{"compound": "amorphous indium zinc oxide with an atomic In:Zn ratio of 1:3", "system": "O atom (bonded to 1 In and 3 Zn; to 1 In and 2 Zn without the defect; 3.13 Å from the defect) at an O vacancy with one H 3.7 Å away (charge -1; as H on metal; the missing O was bonded to 4 Zn; the metals nearest to the vacant site are Zn at 1.3 Å, Zn at 1.7 Å, Zn at 1.7 Å, Zn at 2.8 Å and In at 3.3 Å)", "method": "r²SCAN", "remark": "not checked against measurements; a learned potential made the glass; it may ionize in a larger cell; metals trap two of the electrons, and in HSE06 such forms are almost never as stable as charge +1; includes a lasting rearrangement of the glass; without the cell's charged background, about 0.2 eV higher per unit of positive charge; with the core hole its sign may differ", "initial-state O 1s binding-energy shift (relative to its element's mean in the defect-free film) [eV]": 0.05, "initial-state O 1s binding-energy shift (relative to the same atom without the defect) [eV]": 0.31}
{"compound": "amorphous InGaZnO_x (In/Ga/Zn molar ratio 3/2/1)", "system": "O atom (bonded to 1 In and 2 Ga; to 2 In and 2 Ga without the defect; 2.20 Å from the defect) at interstitial H (charge -1; as a hydroxyl; nearest metals Zn at 2.4 Å, Zn at 2.6 Å, Ga at 2.7 Å, In at 2.7 Å and In at 3.0 Å)", "method": "r²SCAN", "remark": "not checked against measurements; a learned potential made the glass; metals trap two of the electrons, and in HSE06 such forms are almost never as stable as charge +1; includes a lasting rearrangement of the glass; without the cell's charged background, about 0.2 eV higher per unit of positive charge; with the core hole its sign may differ", "initial-state O 1s binding-energy shift (relative to its element's mean in the defect-free film) [eV]": -0.08, "initial-state O 1s binding-energy shift (relative to the same atom without the defect) [eV]": -0.32}
{"compound": "amorphous In-Zn oxide (In:Zn = 1:1)", "system": "O atom (bonded to 1 In and 3 Zn; 3.14 Å from the defect) at an O vacancy (charge 0; the missing O was bonded to 3 In and 1 Zn; nearest metals Zn at 1.6 Å, In at 2.0 Å, In at 2.0 Å, In at 2.9 Å and In at 3.1 Å)", "method": "r²SCAN", "remark": "not checked against measurements; a learned potential made the glass; with the core hole its sign may differ", "initial-state O 1s binding-energy shift (relative to its element's mean in the defect-free film) [eV]": 0.69, "initial-state O 1s binding-energy shift (relative to the same atom without the defect) [eV]": -0.06}
{"compound": "amorphous Ga-Zn oxide (Ga:Zn = 2:1)", "system": "O atom (bonded to 2 Ga and 1 Zn; 3.64 Å from the defect) at interstitial H (charge -1; as a hydroxyl; nearest metals Zn at 2.3 Å, Ga at 2.4 Å, Zn at 2.9 Å, Ga at 2.9 Å and Ga at 3.1 Å)", "method": "r²SCAN", "remark": "not checked against measurements; a learned potential made the glass; metals trap two of the electrons; includes a lasting rearrangement of the glass; without the cell's charged background, about 0.2 eV higher per unit of positive charge; with the core hole its sign may differ", "initial-state O 1s binding-energy shift (relative to its element's mean in the defect-free film) [eV]": -0.03, "initial-state O 1s binding-energy shift (relative to the same atom without the defect) [eV]": -0.20}
{"compound": "amorphous indium gallium oxide with an atomic In:Ga ratio of 1:1", "system": "O atom (bonded to 2 In and 2 Ga; 2.89 Å from the defect) at an O vacancy with one H 2.1 Å away (charge -1; as H on metal; the missing O was bonded to 3 Ga; the metals nearest to the vacant site are Ga at 1.7 Å, In at 1.7 Å, Ga at 2.7 Å, Ga at 3.3 Å and Ga at 3.4 Å)", "method": "r²SCAN", "remark": "not checked against measurements; a learned potential made the glass; metals trap two of the electrons, and in HSE06 such forms are almost never as stable as charge +1; includes a lasting rearrangement of the glass; without the cell's charged background, about 0.2 eV higher per unit of positive charge; with the core hole its sign may differ", "initial-state O 1s binding-energy shift (relative to its element's mean in the defect-free film) [eV]": 0.15, "initial-state O 1s binding-energy shift (relative to the same atom without the defect) [eV]": -0.04}
{"compound": "amorphous In-Zn oxide (In:Zn = 1:2)", "system": "O atom (bonded to 1 In and 3 Zn; 3.62 Å from the defect) at an O vacancy holding one H (charge -1; as H on metal; the missing O was bonded to 4 Zn; nearest metals Zn at 1.6 Å, Zn at 1.6 Å, Zn at 1.8 Å, Zn at 2.1 Å and Zn at 3.3 Å)", "method": "r²SCAN", "remark": "not checked against measurements; a learned potential made the glass; it may ionize in a larger cell; metals trap two of the electrons, and in HSE06 such forms are almost never as stable as charge +1; without the cell's charged background, about 0.2 eV higher per unit of positive charge; with the core hole its sign may differ", "initial-state O 1s binding-energy shift (relative to its element's mean in the defect-free film) [eV]": -0.20, "initial-state O 1s binding-energy shift (relative to the same atom without the defect) [eV]": -0.09}
{"compound": "amorphous indium gallium oxide with an atomic In:Ga ratio of 1:5", "system": "O atom (bonded to 3 Ga; 3.41 Å from the defect) at an O vacancy (charge +2; the missing O was bonded to 1 In and 2 Ga; nearest metals Ga at 2.1 Å, Ga at 2.4 Å, In at 2.5 Å, Ga at 3.6 Å and Ga at 3.6 Å)", "method": "r²SCAN", "remark": "not checked against measurements; a learned potential made the glass; includes a lasting rearrangement of the glass; without the cell's charged background, about 0.2 eV higher per unit of positive charge; with the core hole its sign may differ", "initial-state O 1s binding-energy shift (relative to its element's mean in the defect-free film) [eV]": 0.26, "initial-state O 1s binding-energy shift (relative to the same atom without the defect) [eV]": -0.04}
{"compound": "amorphous InGaZnO_x (In/Ga/Zn molar ratio 1/3/2)", "system": "O atom (bonded to 2 Ga and 1 Zn; 2.87 Å from the defect) at an O vacancy with one H 2.6 Å away (charge -1; as H on metal; the missing O was bonded to 1 Ga and 3 Zn; the metals nearest to the vacant site are Ga at 1.5 Å, Zn at 1.7 Å, Zn at 1.8 Å, Zn at 3.0 Å and Ga at 3.3 Å)", "method": "r²SCAN", "remark": "not checked against measurements; a learned potential made the glass; metals trap two of the electrons, and in HSE06 such forms are almost never as stable as charge +1; without the cell's charged background, about 0.2 eV higher per unit of positive charge; with the core hole its sign may differ", "initial-state O 1s binding-energy shift (relative to its element's mean in the defect-free film) [eV]": 0.22, "initial-state O 1s binding-energy shift (relative to the same atom without the defect) [eV]": 0.01}
{"compound": "amorphous Ga-Zn oxide (Ga:Zn = 1:5)", "system": "O atom (of a hydroxyl; neighbours Ga at 1.86 Å (which has 4 O), Zn at 2.05 Å (4 O); H at 0.983 Å; 0.98 Å from the defect) at interstitial H (charge -1; as a hydroxyl; nearest metals Ga at 2.4 Å, Zn at 2.4 Å, Zn at 2.8 Å, Zn at 3.0 Å and Zn at 3.1 Å)", "method": "r²SCAN", "remark": "not checked against measurements; a learned potential made the glass; metals trap two of the electrons, and in HSE06 such forms are almost never as stable as charge +1; includes a lasting rearrangement of the glass; without the cell's charged background, about 0.2 eV higher per unit of positive charge; with the core hole its sign may differ", "initial-state O 1s binding-energy shift (relative to its element's mean in the defect-free film) [eV]": 0.64, "initial-state O 1s binding-energy shift (relative to the same atom without the defect) [eV]": 0.51}
{"compound": "amorphous In-Ga-Zn oxide (In:Ga:Zn = 2:3:1)", "system": "O atom (bonded to 1 In and 2 Ga; 3.08 Å from the defect) at an O vacancy holding two H (charge 0; as two H on metals; the missing O was bonded to 1 In and 2 Ga; nearest metals In at 1.9 Å, Ga at 2.0 Å, Ga at 2.5 Å, Ga at 3.2 Å and Ga at 3.6 Å)", "method": "r²SCAN", "remark": "not checked against measurements; a learned potential made the glass; includes a lasting rearrangement of the glass; with the core hole its sign may differ", "initial-state O 1s binding-energy shift (relative to its element's mean in the defect-free film) [eV]": 0.33, "initial-state O 1s binding-energy shift (relative to the same atom without the defect) [eV]": 0.00}
{"compound": "amorphous indium gallium oxide with an atomic In:Ga ratio of 2:1", "system": "O atom (bonded to 1 In and 2 Ga; 3.67 Å from the defect) at interstitial H (charge -1; as H on metal; nearest metals In at 1.9 Å, In at 2.3 Å, Ga at 3.0 Å, Ga at 3.1 Å and In at 3.2 Å)", "method": "r²SCAN", "remark": "not checked against measurements; a learned potential made the glass; usually not the lowest form at this charge; without the cell's charged background, about 0.2 eV higher per unit of positive charge; with the core hole its sign may differ", "initial-state O 1s binding-energy shift (relative to its element's mean in the defect-free film) [eV]": -0.13, "initial-state O 1s binding-energy shift (relative to the same atom without the defect) [eV]": -0.06}
{"compound": "amorphous InGaZnO_x (In/Ga/Zn molar ratio 1/2/1)", "system": "O atom (bonded to 1 In and 2 Ga; 3.18 Å from the defect) at an O vacancy with one H 2.4 Å away (charge -1; as H on metal; the missing O was bonded to 3 Ga; the metals nearest to the vacant site are Ga at 1.4 Å, Zn at 2.0 Å, Ga at 2.3 Å, Zn at 3.0 Å and Ga at 3.2 Å)", "method": "r²SCAN", "remark": "not checked against measurements; a learned potential made the glass; metals trap two of the electrons, and in HSE06 such forms are almost never as stable as charge +1; without the cell's charged background, about 0.2 eV higher per unit of positive charge; with the core hole its sign may differ", "initial-state O 1s binding-energy shift (relative to its element's mean in the defect-free film) [eV]": -0.54, "initial-state O 1s binding-energy shift (relative to the same atom without the defect) [eV]": -0.29}
{"compound": "InGaZnO₄ (amorphous, low density, 4.75 g/cm³)", "system": "O atom (bonded to 1 In, 1 Ga and 1 Zn; 3.77 Å from the defect) at an O vacancy holding one H (charge -1; as H on metal; the missing O was bonded to 3 In; nearest metals In at 1.7 Å, In at 1.7 Å, In at 2.2 Å, Zn at 3.1 Å and Zn at 3.3 Å)", "method": "r²SCAN", "remark": "not checked against measurements; a learned potential made the glass; it may ionize in a larger cell; metals trap two of the electrons, and in HSE06 such forms are almost never as stable as charge +1; without the cell's charged background, about 0.2 eV higher per unit of positive charge; with the core hole its sign may differ", "initial-state O 1s binding-energy shift (relative to its element's mean in the defect-free film) [eV]": 0.08, "initial-state O 1s binding-energy shift (relative to the same atom without the defect) [eV]": 0.19}
{"compound": "amorphous In-Ga oxide (In:Ga = 3:1)", "system": "O atom (bonded to 4 In; 3.75 Å from the defect) at an O vacancy (charge +2; the missing O was bonded to 3 In; nearest metals In at 2.2 Å, In at 2.3 Å, In at 2.4 Å, Ga at 3.6 Å and Ga at 3.8 Å)", "method": "r²SCAN", "remark": "not checked against measurements; a learned potential made the glass; includes a lasting rearrangement of the glass; without the cell's charged background, about 0.2 eV higher per unit of positive charge; with the core hole its sign may differ", "initial-state O 1s binding-energy shift (relative to its element's mean in the defect-free film) [eV]": 0.14, "initial-state O 1s binding-energy shift (relative to the same atom without the defect) [eV]": 0.10}
{"compound": "amorphous InGaZnO_x (In/Ga/Zn molar ratio 1/4/1)", "system": "O atom (bonded to 2 In, 1 Ga and 1 Zn; 3.75 Å from the defect) at interstitial H (charge -1; as H on metal; nearest metals Ga at 1.6 Å, Zn at 1.8 Å, Ga at 2.8 Å, Ga at 2.9 Å and In at 3.1 Å)", "method": "r²SCAN", "remark": "not checked against measurements; a learned potential made the glass; usually not the lowest form at this charge; includes a lasting rearrangement of the glass; without the cell's charged background, about 0.2 eV higher per unit of positive charge; with the core hole its sign may differ", "initial-state O 1s binding-energy shift (relative to its element's mean in the defect-free film) [eV]": 0.16, "initial-state O 1s binding-energy shift (relative to the same atom without the defect) [eV]": -0.10}
{"compound": "amorphous InGaZnO_x (In/Ga/Zn molar ratio 10/1/1)", "system": "O atom (bonded to 3 In and 1 Ga; 2.79 Å from the defect) at an O vacancy (charge +2; the missing O was bonded to 4 In; nearest metals In at 2.0 Å, In at 2.2 Å, In at 2.3 Å, In at 2.3 Å and Ga at 3.4 Å)", "method": "r²SCAN", "remark": "not checked against measurements; a learned potential made the glass; without the cell's charged background, about 0.2 eV higher per unit of positive charge; with the core hole its sign may differ", "initial-state O 1s binding-energy shift (relative to its element's mean in the defect-free film) [eV]": 0.09, "initial-state O 1s binding-energy shift (relative to the same atom without the defect) [eV]": -0.02}
{"compound": "amorphous gallium zinc oxide with an atomic Ga:Zn ratio of 1:1", "system": "O atom (neighbours Ga at 1.84 Å (which has 4 O), Ga at 1.93 Å (5 O), Zn at 2.12 Å (3 O), Zn at 2.23 Å (4 O); 2.57 Å from the defect) at interstitial H (charge -1; as H on metal; nearest metals Zn at 1.7 Å, Zn at 1.7 Å, Zn at 2.8 Å, Zn at 3.1 Å and Ga at 3.2 Å)", "method": "r²SCAN", "remark": "not checked against measurements; a learned potential made the glass; usually not the lowest form at this charge; without the cell's charged background, about 0.2 eV higher per unit of positive charge; with the core hole its sign may differ", "initial-state O 1s binding-energy shift (relative to its element's mean in the defect-free film) [eV]": -0.31, "initial-state O 1s binding-energy shift (relative to the same atom without the defect) [eV]": -0.78}
{"compound": "amorphous indium zinc oxide with an atomic In:Zn ratio of 5:1", "system": "O atom (bonded to 3 In and 1 Zn; 2.93 Å from the defect) at an O vacancy holding two H (charge +2; as one H on metal and a hydroxyl; the missing O was bonded to 3 In; nearest metals In at 2.0 Å, In at 2.3 Å, In at 2.7 Å, Zn at 2.8 Å and In at 3.5 Å)", "method": "r²SCAN", "remark": "not checked against measurements; a learned potential made the glass; without the cell's charged background, about 0.2 eV higher per unit of positive charge; with the core hole its sign may differ", "initial-state O 1s binding-energy shift (relative to its element's mean in the defect-free film) [eV]": 0.40, "initial-state O 1s binding-energy shift (relative to the same atom without the defect) [eV]": 0.10}
{"compound": "amorphous InGaZnO_x (In/Ga/Zn molar ratio 2/1/2)", "system": "O atom (bonded to 3 In; 3.19 Å from the defect) at interstitial H (charge -1; as a hydroxyl; nearest metals Zn at 2.5 Å, In at 2.8 Å, In at 3.0 Å, In at 3.1 Å and Zn at 3.2 Å)", "method": "r²SCAN", "remark": "not checked against measurements; a learned potential made the glass; metals trap two of the electrons, and in HSE06 such forms are almost never as stable as charge +1; without the cell's charged background, about 0.2 eV higher per unit of positive charge; with the core hole its sign may differ", "initial-state O 1s binding-energy shift (relative to its element's mean in the defect-free film) [eV]": -0.57, "initial-state O 1s binding-energy shift (relative to the same atom without the defect) [eV]": 0.01}
{"compound": "amorphous In₂O₃", "system": "O atom (bonded to 4 In; 2.46 Å from the defect) at an O vacancy holding two H (charge +2; as one H on metal and a hydroxyl; the missing O was bonded to 4 In; nearest metals In at 2.1 Å, In at 2.1 Å, In at 2.4 Å, In at 2.6 Å and In at 3.5 Å)", "method": "r²SCAN", "remark": "not checked against measurements; a learned potential made the glass; without the cell's charged background, about 0.2 eV higher per unit of positive charge; with the core hole its sign may differ", "initial-state O 1s binding-energy shift (relative to its element's mean in the defect-free film) [eV]": 0.02, "initial-state O 1s binding-energy shift (relative to the same atom without the defect) [eV]": 0.16}
{"compound": "amorphous Ga2O3", "system": "O atom (bonded to 3 Ga; 3.18 Å from the defect) at interstitial H (charge -1; as a hydroxyl; nearest metals Ga at 2.5 Å, Ga at 2.5 Å, Ga at 2.7 Å, Ga at 3.2 Å and Ga at 3.2 Å)", "method": "r²SCAN", "remark": "not checked against measurements; a learned potential made the glass; metals trap two of the electrons; without the cell's charged background, about 0.2 eV higher per unit of positive charge; with the core hole its sign may differ", "initial-state O 1s binding-energy shift (relative to its element's mean in the defect-free film) [eV]": -0.29, "initial-state O 1s binding-energy shift (relative to the same atom without the defect) [eV]": -0.07}
{"compound": "amorphous InGaZnO_x (In/Ga/Zn molar ratio 4/1/1)", "system": "O atom (bonded to 2 In, 1 Ga and 1 Zn; 3.67 Å from the defect) at an O vacancy (charge 0; the missing O was bonded to 2 In and 1 Ga; nearest metals Ga at 1.6 Å, In at 1.8 Å, In at 2.5 Å, In at 3.3 Å and In at 3.5 Å)", "method": "r²SCAN", "remark": "not checked against measurements; a learned potential made the glass; with the core hole its sign may differ", "initial-state O 1s binding-energy shift (relative to its element's mean in the defect-free film) [eV]": 0.26, "initial-state O 1s binding-energy shift (relative to the same atom without the defect) [eV]": 0.08}
{"compound": "amorphous In-Zn oxide (In:Zn = 1:5)", "system": "O atom (neighbours Zn at 1.96 Å (which has 5 O), Zn at 2.00 Å (4 O), In at 2.10 Å (5 O), In at 2.35 Å (6 O)), defect-free, quenched sample 6", "method": "r²SCAN", "remark": "not checked against measurements; a learned potential made the glass", "initial-state O 1s binding-energy shift (relative to its element's mean in the defect-free film) [eV]": -0.21}
{"compound": "amorphous InGaZnO_x (In/Ga/Zn molar ratio 1/3/6)", "system": "O atom (bonded to 2 Ga and 1 Zn; 2.85 Å from the defect) at an O vacancy (charge +2; the missing O was bonded to 1 Ga and 2 Zn; nearest metals Zn at 2.3 Å, Zn at 2.4 Å, Zn at 2.9 Å, Ga at 3.0 Å and Ga at 3.1 Å)", "method": "r²SCAN", "remark": "not checked against measurements; a learned potential made the glass; includes a lasting rearrangement of the glass; without the cell's charged background, about 0.2 eV higher per unit of positive charge; with the core hole its sign may differ", "initial-state O 1s binding-energy shift (relative to its element's mean in the defect-free film) [eV]": 0.12, "initial-state O 1s binding-energy shift (relative to the same atom without the defect) [eV]": 0.24}